1. Ti2Ni5Pd (space group C222): PET-OMat-S (machine-learned potential) formation energy -0.4 eV/atom